{"formula": "H3PO4-promoted aqueous-phase hydrolysis of the Si-N linkage in the Si(NH2)3-NHSi(CH3)3 cluster representing SiCN", "case": "3 added explicit waters, c(etchant) = 1 mol/L, along the associative path", "xc": "ωB97M-V/SMD//B3LYP-D4", "remark": "this method missed its lab check; the vibrations don't confirm a saddle", "electronic energy of the fifth transition state relative to the separated reactants (H transfer) [kJ/mol]": -109.0}